With optB88-vdW, we obtain for Nb15In in Pm-3m, No. 221 a density of states within about 0.4 eV of the Fermi level of 1.112 states/eV per atom.